First-principles data

Q: What does r²SCAN+rVV10 give for NpRb2SbTe4 in P2/m?
A: The antimony electric field gradient (V_zz) is 3.82 ×10²¹ V/m², the EFG asymmetry parameter η at the Sb site is 0.79, the magnitude of C_Q(Sb) is 50.1 MHz and the highest nuclear quadrupole resonance frequency of antimony is 13.7 MHz.